Calculated properties

Within r²SCAN, GaAuSr₂ [#11] is found to have a resistivity × MFP, worst axis of 79.1 ×10⁻¹⁶ Ω m².

Pd₄YAs₂ [#136] was studied in r²SCAN, where its resistivity × MFP, worst axis equals 25.0 ×10⁻¹⁶ Ω m².

Within r²SCAN, La3Nb2N6 [I4/mmm] is found to have a resistivity × MFP, worst axis of 570 ×10⁻¹⁶ Ω m².

InAu₅Ag₅ [#2] was studied in r²SCAN, where its resistivity × MFP, worst axis equals 18.2 ×10⁻¹⁶ Ω m².

La6CoRh2Pt [R3] was studied in r²SCAN, where its resistivity × MFP, worst axis equals 28.1 ×10⁻¹⁶ Ω m².

Ti₃NiCu₂S₈ [#166] was studied in r²SCAN, where its resistivity × MFP, worst axis equals 251 ×10⁻¹⁶ Ω m².

Y5PtAu4 [P4/mmm] was studied in r²SCAN, where its resistivity × MFP, worst axis equals 16.9 ×10⁻¹⁶ Ω m².

AgPd₂Co [#166] was studied in r²SCAN, where its resistivity × MFP, worst axis equals 13.9 ×10⁻¹⁶ Ω m² and its transport spin polarization equals 29 %.

Within r²SCAN, IrRhNiCr [#25] is found to have a resistivity × MFP, worst axis of 7.53 ×10⁻¹⁶ Ω m² and a transport spin polarization of 28 %.

Within r²SCAN, ScNi2B2 [C2/c] is found to have a resistivity × MFP, worst axis of 18.6 ×10⁻¹⁶ Ω m².

IrPd5 [Cmmm] was studied in r²SCAN, where its resistivity × MFP, worst axis equals 8.57 ×10⁻¹⁶ Ω m² and its transport spin polarization equals -1 %.

Within r²SCAN, ordered YAs₀.₅P₀.₅ [#123] is found to have a resistivity × MFP, worst axis of 134 ×10⁻¹⁶ Ω m².